First-principles data

Within collision-limit rate theory on PBE0-D3(BJ)//ωB97X-D3(BJ), the gas-phase oxidative addition of SiH$_2$Cl$_2$ to Ni(PF$_3$)$_3$ to form NiH(SiHCl$_2$)(PF$_3$)$_3$ (remark: the same calculation in ωB97M-V missed its lab check on rates; no saddle was found, and the real rate may be far lower; may be far slower at low pressure; the bond is only partly broken in the product) is found to have a log10 of an upper limit on the rate constant (cm³ molecule⁻¹ s⁻¹) at 100 °C in the high-pressure limit of -9.6, a log10 of an upper limit on the rate constant (cm³ molecule⁻¹ s⁻¹) at 200 °C in the high-pressure limit of -9.6, a log10 of an upper limit on the rate constant (cm³ molecule⁻¹ s⁻¹) at 300 °C in the high-pressure limit of -9.6 and a log10 of an upper limit on the rate constant (cm³ molecule⁻¹ s⁻¹) at 400 °C in the high-pressure limit of -9.9. Within collision theory for hard spheres 5 Å across, MoCl$_5$ + AlI$_3$ → MoCl$_4$I + AlClI$_2$ (gas-phase ligand exchange) (remark: not checked against measurements; no saddle was found, and the real rate may be far lower) is found to have a log10 of an upper limit on the rate constant (cm³ molecule⁻¹ s⁻¹) at 100 °C in the high-pressure limit of -9.8, a log10 of an upper limit on the rate constant (cm³ molecule⁻¹ s⁻¹) at 200 °C in the high-pressure limit of -9.7, a log10 of an upper limit on the rate constant (cm³ molecule⁻¹ s⁻¹) at 300 °C in the high-pressure limit of -9.7 and a log10 of an upper limit on the rate constant (cm³ molecule⁻¹ s⁻¹) at 400 °C in the high-pressure limit of -9.6. Within collision-limit rate theory on PBE0-D3(BJ)//ωB97X-D3(BJ), TaF$_5$ + Al(CH$_3$)$_2$Cl → TaClF$_4$ + Al(CH$_3$)$_2$F (gas-phase ligand exchange) (remark: not checked against measurements; no saddle was found, and the real rate may be far lower; the pair may be trapped as a complex) is found to have a log10 of an upper limit on the rate constant (cm³ molecule⁻¹ s⁻¹) at 100 °C in the high-pressure limit of -10.3, a log10 of an upper limit on the rate constant (cm³ molecule⁻¹ s⁻¹) at 200 °C in the high-pressure limit of -10.0, a log10 of an upper limit on the rate constant (cm³ molecule⁻¹ s⁻¹) at 300 °C in the high-pressure limit of -9.9 and a log10 of an upper limit on the rate constant (cm³ molecule⁻¹ s⁻¹) at 400 °C in the high-pressure limit of -9.8. Within collision-limit rate theory on PBE0-D3(BJ)//ωB97X-D3(BJ), ScBr$_3$ + AlH$_3$ → ScHBr$_2$ + AlH$_2$Br (gas-phase ligand exchange) (remark: not checked against measurements; no saddle was found, and the real rate may be far lower; the pair may be trapped as a complex) is found to have a log10 of an upper limit on the rate constant (cm³ molecule⁻¹ s⁻¹) at 100 °C in the high-pressure limit of -16.6, a log10 of an upper limit on the rate constant (cm³ molecule⁻¹ s⁻¹) at 200 °C in the high-pressure limit of -14.6, a log10 of an upper limit on the rate constant (cm³ molecule⁻¹ s⁻¹) at 300 °C in the high-pressure limit of -13.3 and a log10 of an upper limit on the rate constant (cm³ molecule⁻¹ s⁻¹) at 400 °C in the high-pressure limit of -12.4. TaBr$_5$ + AlI$_3$ → TaBr$_4$I + AlBrI$_2$ (gas-phase ligand exchange) was studied in collision-limit rate theory on PW6B95-D3(BJ)//ωB97X-D3(BJ) (remark: not checked against measurements; no saddle was found, and the real rate may be far lower), where its log10 of an upper limit on the rate constant (cm³ molecule⁻¹ s⁻¹) at 100 °C in the high-pressure limit equals -9.9, its log10 of an upper limit on the rate constant (cm³ molecule⁻¹ s⁻¹) at 200 °C in the high-pressure limit equals -9.9, its log10 of an upper limit on the rate constant (cm³ molecule⁻¹ s⁻¹) at 300 °C in the high-pressure limit equals -9.8 and its log10 of an upper limit on the rate constant (cm³ molecule⁻¹ s⁻¹) at 400 °C in the high-pressure limit equals -9.8. Within collision-limit rate theory on CCSD(T)//ωB97X-D3(BJ), the gas-phase ligand exchange ZnCl2 + SiH3N(CH3)2 → Zn(N(CH3)2)Cl + SiH3Cl (remark: not checked against measurements; no saddle was found, and the real rate may be far lower) is found to have a log10 of an upper limit on the rate constant (cm³ molecule⁻¹ s⁻¹) at 100 °C in the high-pressure limit of -18.8, a log10 of an upper limit on the rate constant (cm³ molecule⁻¹ s⁻¹) at 200 °C in the high-pressure limit of -16.7, a log10 of an upper limit on the rate constant (cm³ molecule⁻¹ s⁻¹) at 300 °C in the high-pressure limit of -15.4 and a log10 of an upper limit on the rate constant (cm³ molecule⁻¹ s⁻¹) at 400 °C in the high-pressure limit of -14.5. the gas-phase ligand exchange ScBr3 + BH3 → ScHBr2 + BH2Br was studied in collision-limit rate theory on r2SCAN-D4//ωB97X-D3(BJ) (remark: not checked against measurements; no saddle was found, and the real rate may be far lower; the pair may be trapped as a complex), where its log10 of an upper limit on the rate constant (cm³ molecule⁻¹ s⁻¹) at 100 °C in the high-pressure limit equals -27.1, its log10 of an upper limit on the rate constant (cm³ molecule⁻¹ s⁻¹) at 200 °C in the high-pressure limit equals -22.9, its log10 of an upper limit on the rate constant (cm³ molecule⁻¹ s⁻¹) at 300 °C in the high-pressure limit equals -20.2 and its log10 of an upper limit on the rate constant (cm³ molecule⁻¹ s⁻¹) at 400 °C in the high-pressure limit equals -18.3. the gas-phase oxidative addition CoCp(CO) + SiH2Cl2 → Co(SiH2Cl)CpCl(CO) was studied in collision-limit rate theory on PW6B95-D3(BJ)//ωB97X-D3(BJ) (remark: the same calculation in ωB97M-V missed its lab check on rates; no saddle was found, and the real rate may be far lower; needs a change of spin, so may be far slower; may be far slower at low pressure), where its upper-bound log10 k$_{inf}$ (singlet pathway, T = 100 °C, k$_{inf}$ in cm3 molecule-1 s-1) equals -12.0, its upper-bound log10 k$_{inf}$ (singlet pathway, T = 200 °C, k$_{inf}$ in cm3 molecule-1 s-1) equals -12.8, its upper-bound log10 k$_{inf}$ (singlet pathway, T = 300 °C, k$_{inf}$ in cm3 molecule-1 s-1) equals -13.2 and its upper-bound log10 k$_{inf}$ (singlet pathway, T = 400 °C, k$_{inf}$ in cm3 molecule-1 s-1) equals -13.6. the gas-phase protolysis GaF3 + N2H4 → Ga(NH2NH)F2 + HF was studied in collision-limit rate theory on PBE0-D3(BJ)//ωB97X-D3(BJ) (remark: the same calculation in ωB97M-V missed its lab check on rates; no saddle was found, and the real rate may be far lower; the pair may be trapped as a complex), where its log10 of an upper limit on the rate constant (cm³ molecule⁻¹ s⁻¹) at 100 °C in the high-pressure limit equals -13.2, its log10 of an upper limit on the rate constant (cm³ molecule⁻¹ s⁻¹) at 200 °C in the high-pressure limit equals -12.4, its log10 of an upper limit on the rate constant (cm³ molecule⁻¹ s⁻¹) at 300 °C in the high-pressure limit equals -11.8 and its log10 of an upper limit on the rate constant (cm³ molecule⁻¹ s⁻¹) at 400 °C in the high-pressure limit equals -11.4. MoO$_2$F$_2$ + Al(CH$_3$)$_2$Cl → MoO$_2$ClF + Al(CH$_3$)$_2$F (gas-phase ligand exchange) was studied in collision-limit rate theory on PBE0-D3(BJ)//ωB97X-D3(BJ) (remark: not checked against measurements; no saddle was found, and the real rate may be far lower), where its log10 of an upper limit on the rate constant (cm³ molecule⁻¹ s⁻¹) at 100 °C in the high-pressure limit equals -9.5, its log10 of an upper limit on the rate constant (cm³ molecule⁻¹ s⁻¹) at 200 °C in the high-pressure limit equals -9.5, its log10 of an upper limit on the rate constant (cm³ molecule⁻¹ s⁻¹) at 300 °C in the high-pressure limit equals -9.5 and its log10 of an upper limit on the rate constant (cm³ molecule⁻¹ s⁻¹) at 400 °C in the high-pressure limit equals -9.4. CuI + Si$_2$H$_6$ → CuH + SiH$_3$SiH$_2$I (gas-phase ligand exchange) was studied in collision-limit rate theory on r2SCAN-D4//ωB97X-D3(BJ) (remark: not checked against measurements; no saddle was found, and the real rate may be far lower), where its log10 of an upper limit on the rate constant (cm³ molecule⁻¹ s⁻¹) at 100 °C in the high-pressure limit equals -19.7, its log10 of an upper limit on the rate constant (cm³ molecule⁻¹ s⁻¹) at 200 °C in the high-pressure limit equals -17.4, its log10 of an upper limit on the rate constant (cm³ molecule⁻¹ s⁻¹) at 300 °C in the high-pressure limit equals -15.9 and its log10 of an upper limit on the rate constant (cm³ molecule⁻¹ s⁻¹) at 400 °C in the high-pressure limit equals -14.9. Within collision theory for hard spheres 5 Å across, the gas-phase oxidative addition of Si$_2$H$_6$ to Ru(CO)$_3$ to form Ru(SiH$_3$)$_2$(CO)$_3$ (remark: not checked against measurements; no saddle was found, and the real rate may be far lower; may be far slower at low pressure) is found to have a log10 of an upper limit on the rate constant (cm³ molecule⁻¹ s⁻¹) at 100 °C in the high-pressure limit of -9.5, a log10 of an upper limit on the rate constant (cm³ molecule⁻¹ s⁻¹) at 200 °C in the high-pressure limit of -9.4, a log10 of an upper limit on the rate constant (cm³ molecule⁻¹ s⁻¹) at 300 °C in the high-pressure limit of -9.4 and a log10 of an upper limit on the rate constant (cm³ molecule⁻¹ s⁻¹) at 400 °C in the high-pressure limit of -9.4. Within collision-limit rate theory on PW6B95-D3(BJ)//ωB97X-D3(BJ), HfF$_4$ + Zn(C$_2$H$_5$)$_2$ → Hf(C$_2$H$_5$)F$_3$ + Zn(C$_2$H$_5$)F (gas-phase ligand exchange) (remark: not checked against measurements; no saddle was found, and the real rate may be far lower) is found to have a log10 of an upper limit on the rate constant (cm³ molecule⁻¹ s⁻¹) at 100 °C in the high-pressure limit of -22.0, a log10 of an upper limit on the rate constant (cm³ molecule⁻¹ s⁻¹) at 200 °C in the high-pressure limit of -19.1, a log10 of an upper limit on the rate constant (cm³ molecule⁻¹ s⁻¹) at 300 °C in the high-pressure limit of -17.3 and a log10 of an upper limit on the rate constant (cm³ molecule⁻¹ s⁻¹) at 400 °C in the high-pressure limit of -15.9. the gas-phase ligand exchange CoCp2 + AlH3 → CoHCp + AlH2Cp was studied in collision-limit rate theory on PW6B95-D3(BJ)//ωB97X-D3(BJ) (remark: not checked against measurements; no saddle was found, and the real rate may be far lower; needs a change of spin, so may be far slower), where its log10 of an upper bound on the rate constant in cm³ molecule⁻¹ s⁻¹ (100 °C, quartet path, high-pressure limit) equals -16.8, its log10 of an upper bound on the rate constant in cm³ molecule⁻¹ s⁻¹ (200 °C, quartet path, high-pressure limit) equals -14.5, its log10 of an upper bound on the rate constant in cm³ molecule⁻¹ s⁻¹ (300 °C, quartet path, high-pressure limit) equals -13.0 and its log10 of an upper bound on the rate constant in cm³ molecule⁻¹ s⁻¹ (400 °C, quartet path, high-pressure limit) equals -11.9. the gas-phase reaction Si(OCH3)3(CH2CH2CH3) + Si(O)(OSiH3)3 → Si(OCH3)3(CH2CHCH3) + Si(OH)(OSiH3)3 (second reactant: a molecular model of a non-bridging oxygen, which is an Si-O radical; surface modeled: silica) was studied in collision theory for hard spheres 5 Å across (remark: not checked against measurements; no saddle was found, and the real rate may be far lower; a second search found a slower path, over a saddle), where its log10 of an upper limit on the rate constant (cm³ molecule⁻¹ s⁻¹) at 100 °C in the high-pressure limit equals -9.6, its log10 of an upper limit on the rate constant (cm³ molecule⁻¹ s⁻¹) at 200 °C in the high-pressure limit equals -9.6, its log10 of an upper limit on the rate constant (cm³ molecule⁻¹ s⁻¹) at 300 °C in the high-pressure limit equals -9.5 and its log10 of an upper limit on the rate constant (cm³ molecule⁻¹ s⁻¹) at 400 °C in the high-pressure limit equals -9.5. Within collision theory for hard spheres 5 Å across, MoCl$_5$ + Al(CH$_3$)$_3$ → Mo(CH$_3$)Cl$_4$ + Al(CH$_3$)$_2$Cl (gas-phase ligand exchange) (remark: not checked against measurements; no saddle was found, and the real rate may be far lower) is found to have a log10 of an upper limit on the rate constant (cm³ molecule⁻¹ s⁻¹) at 100 °C in the high-pressure limit of -9.5, a log10 of an upper limit on the rate constant (cm³ molecule⁻¹ s⁻¹) at 200 °C in the high-pressure limit of -9.5, a log10 of an upper limit on the rate constant (cm³ molecule⁻¹ s⁻¹) at 300 °C in the high-pressure limit of -9.4 and a log10 of an upper limit on the rate constant (cm³ molecule⁻¹ s⁻¹) at 400 °C in the high-pressure limit of -9.4. Within collision-limit rate theory on r2SCAN-D4//ωB97X-D3(BJ), the protolytic elimination of HCl from CuCl + CH$_3$OH to form Cu(CH$_3$O) in the gas phase (remark: the same calculation in ωB97M-V missed its lab check on rates; no saddle was found, and the real rate may be far lower; the pair may be trapped as a complex) is found to have a log10 of an upper limit on the rate constant (cm³ molecule⁻¹ s⁻¹) at 100 °C in the high-pressure limit of -25.6, a log10 of an upper limit on the rate constant (cm³ molecule⁻¹ s⁻¹) at 200 °C in the high-pressure limit of -22.1, a log10 of an upper limit on the rate constant (cm³ molecule⁻¹ s⁻¹) at 300 °C in the high-pressure limit of -19.8 and a log10 of an upper limit on the rate constant (cm³ molecule⁻¹ s⁻¹) at 400 °C in the high-pressure limit of -18.2. MoCl$_4$ + BH$_3$ → MoHCl$_3$ + BH$_2$Cl (gas-phase ligand exchange) was studied in collision-limit rate theory on PBE0-D3(BJ)//ωB97X-D3(BJ) (remark: not checked against measurements; no saddle was found, and the real rate may be far lower), where its log10 of an upper limit on the rate constant (cm³ molecule⁻¹ s⁻¹) at 100 °C in the high-pressure limit equals -9.3, its log10 of an upper limit on the rate constant (cm³ molecule⁻¹ s⁻¹) at 200 °C in the high-pressure limit equals -9.2, its log10 of an upper limit on the rate constant (cm³ molecule⁻¹ s⁻¹) at 300 °C in the high-pressure limit equals -9.2 and its log10 of an upper limit on the rate constant (cm³ molecule⁻¹ s⁻¹) at 400 °C in the high-pressure limit equals -9.1. the reaction InCl$_3$(g) + SiH$_3$N(CH$_3$)$_2$(g) → In(N(CH$_3$)$_2$)Cl$_2$(g) + SiH$_3$Cl(g) (ligand exchange) was studied in collision-limit rate theory on PBE0-D3(BJ)//ωB97X-D3(BJ) (remark: not checked against measurements; no saddle was found, and the real rate may be far lower; the pair may be trapped as a complex), where its log10 of an upper limit on the rate constant (cm³ molecule⁻¹ s⁻¹) at 100 °C in the high-pressure limit equals -16.3, its log10 of an upper limit on the rate constant (cm³ molecule⁻¹ s⁻¹) at 200 °C in the high-pressure limit equals -15.0, its log10 of an upper limit on the rate constant (cm³ molecule⁻¹ s⁻¹) at 300 °C in the high-pressure limit equals -14.1 and its log10 of an upper limit on the rate constant (cm³ molecule⁻¹ s⁻¹) at 400 °C in the high-pressure limit equals -13.5. the protolytic elimination of HBr from ScBr$_3$ + N$_2$H$_4$ to form Sc(NH$_2$NH)Br$_2$ in the gas phase was studied in collision-limit rate theory on ωB97M-V//ωB97X-D3(BJ) (remark: this method missed its lab check on rates; no saddle was found, and the real rate may be far lower; the pair may be trapped as a complex; a second search found a slower path, over a saddle), where its log10 of an upper limit on the rate constant (cm³ molecule⁻¹ s⁻¹) at 100 °C in the high-pressure limit equals -12.0, its log10 of an upper limit on the rate constant (cm³ molecule⁻¹ s⁻¹) at 200 °C in the high-pressure limit equals -11.4, its log10 of an upper limit on the rate constant (cm³ molecule⁻¹ s⁻¹) at 300 °C in the high-pressure limit equals -11.1 and its log10 of an upper limit on the rate constant (cm³ molecule⁻¹ s⁻¹) at 400 °C in the high-pressure limit equals -10.8. the gas-phase oxidative addition of HI to Pt(CH$_3$)$_2$ to form PtH(CH$_3$)$_2$I was studied in collision theory for hard spheres 5 Å across (remark: not checked against measurements; no saddle was found, and the real rate may be far lower; may be far slower at low pressure), where its log10 of an upper limit on the rate constant (cm³ molecule⁻¹ s⁻¹) at 100 °C in the high-pressure limit equals -9.6, its log10 of an upper limit on the rate constant (cm³ molecule⁻¹ s⁻¹) at 200 °C in the high-pressure limit equals -9.6, its log10 of an upper limit on the rate constant (cm³ molecule⁻¹ s⁻¹) at 300 °C in the high-pressure limit equals -9.5 and its log10 of an upper limit on the rate constant (cm³ molecule⁻¹ s⁻¹) at 400 °C in the high-pressure limit equals -9.5. Within collision theory for hard spheres 5 Å across, the gas-phase reaction Al(CH3CH(CH3)O)(CH3)2 + Si(O)(OSiH3)3 → Al(CH3CH(CH3)O)(CH2)(CH3) + Si(OH)(OSiH3)3 (second reactant: a molecular model of a non-bridging oxygen, which is an Si-O radical; surface modeled: silica) (remark: not checked against measurements; no saddle was found, and the real rate may be far lower; the pair has a much lower bound form, so the molecule may stay on the site instead; the pair may be trapped as a complex) is found to have a log10 of an upper limit on the rate constant (cm³ molecule⁻¹ s⁻¹) at 100 °C in the high-pressure limit of -9.6, a log10 of an upper limit on the rate constant (cm³ molecule⁻¹ s⁻¹) at 200 °C in the high-pressure limit of -9.5, a log10 of an upper limit on the rate constant (cm³ molecule⁻¹ s⁻¹) at 300 °C in the high-pressure limit of -9.5 and a log10 of an upper limit on the rate constant (cm³ molecule⁻¹ s⁻¹) at 400 °C in the high-pressure limit of -9.5. Within collision-limit rate theory on CCSD(T)//ωB97X-D3(BJ), the gas-phase ligand exchange TiCpCl3 + BH3 → TiHCpCl2 + BH2Cl (remark: not checked against measurements; no saddle was found, and the real rate may be far lower) is found to have a log10 of an upper limit on the rate constant (cm³ molecule⁻¹ s⁻¹) at 100 °C in the high-pressure limit of -16.7, a log10 of an upper limit on the rate constant (cm³ molecule⁻¹ s⁻¹) at 200 °C in the high-pressure limit of -15.1, a log10 of an upper limit on the rate constant (cm³ molecule⁻¹ s⁻¹) at 300 °C in the high-pressure limit of -14.0 and a log10 of an upper limit on the rate constant (cm³ molecule⁻¹ s⁻¹) at 400 °C in the high-pressure limit of -13.2. the gas-phase ligand exchange Cu(Me-amd) + Zn(C2H5)2 → Cu(C2H5) + Zn(Me-amd)(C2H5) (Me-amd: N,N'-dimethylacetamidinate) was studied in collision-limit rate theory on PBE0-D3(BJ)//ωB97X-D3(BJ) (remark: not checked against measurements; no saddle was found, and the real rate may be far lower; the pair may be trapped as a complex), where its log10 of an upper limit on the rate constant (cm³ molecule⁻¹ s⁻¹) at 100 °C in the high-pressure limit equals -9.6, its log10 of an upper limit on the rate constant (cm³ molecule⁻¹ s⁻¹) at 200 °C in the high-pressure limit equals -9.5, its log10 of an upper limit on the rate constant (cm³ molecule⁻¹ s⁻¹) at 300 °C in the high-pressure limit equals -9.5 and its log10 of an upper limit on the rate constant (cm³ molecule⁻¹ s⁻¹) at 400 °C in the high-pressure limit equals -9.4.